DFT (PBEsol) gives RbAu2Si2 (I4/mmm) an average volume per atom of 20.7 Å³/atom. r2SCAN meta-GGA gives tetragonal ThAu2Al2 (I4/mmm) an average volume per atom of 20.4 Å³/atom.